Computed values

When La2Ti4Pd3Rh in Amm2 is calculated with PET-MAD-S 1.6 (machine-learned potential) (remark: doubtful: it relaxed to a cell whose proportions differ from the given one's by over 8%), the volume is 20.7 Å³/atom. When tetragonal Au2Nb3 in I4/mmm, no. 139 (+2.4% biaxial strain in the (001) plane, other dimensions held) is calculated with mBEEF, the density of states within about 0.2 eV of the Fermi energy is 0.655 states/eV per atom, the strain energy is 23.54 meV/atom and the avg. in-plane stress (+ = tension) is 8.979 GPa. We ran HSE06 on orthorhombic Ag4GaZn2 in Cmmm, no. 65 and found that its formation energy per atom is 0.01 eV/atom. When rhombohedral InLa2O6Sc in R-3, no. 148 (on the lattice of La2AlInO6) is calculated with SevenNet-0+D3(BJ) (machine-learned potential), the lowest optical-branch frequency at the BZ center (negative for an imaginary mode) is -79.15 cm^-1. We ran Stillinger-Weber (force field) on CdHg3ZnTe5 in Imm2 (at 2 GPa) and found that its volume is 31.3 Å³/atom. When monoclinic hafnium(IV) sulfide in C2/m, no. 12 is calculated with r²SCAN, the mass per unit volume is 5.950 g/cm3, the mean nearest-neighbour distance is 2.519 angstrom, the length of lattice vector a is 18.68 angstrom, the length of lattice vector b is 3.678 angstrom, the c lattice constant is 5.915 angstrom and the cell angle beta (conventional cell) is 90.42 °. In the lab, HfS2 (hexagonal, P-3m1) shows a density of 6.03 g/cm³ (theoretical density). When tetragonal BrCs2F5KMo in I4mm, no. 107 (-1.5% biaxial strain in the (001) plane) is calculated with HSE06, the max. atomic spin moment m_s is 1.978 Bohr magnetons, the strain energy is 1.005 meV/atom and the avg. in-plane stress (+ = tension) is -0.382 GPa. We ran HSE06 on K2TlVSe4 in I-42m (-1% uniaxial strain along [001]) and found that its computed minimum direct band gap is 2.233 eV, its strain energy is 0.489 meV/atom and its uniaxial tensile stress (negative in compression) is -0.500 GPa. When Zn5S2Se2Te in R3m (+3% biaxial strain in the (10-10) plane) is calculated with r²SCAN, the strain energy is 14.75 meV/atom and the avg. in-plane stress (+ = tension) is 3.393 GPa. We ran PBEsol on CaZnSi in P63/mmc and found that its density of states within about 0.2 eV of the Fermi energy is 0.250 states/eV per atom. When tetragonal Br4InK3 in I4/mmm, no. 139 (+1.2% biaxial strain in the (001) plane) is calculated with GW (G₀W₀@PBEsol), the computed minimum direct band gap is 3.927 eV. When tetragonal ordered In0.5Ga0.5Te in I4/mcm, no. 140 (-1% uniaxial strain along [100]) is calculated with PBEsol, the computed VBM–CBM gap is 0.00 eV.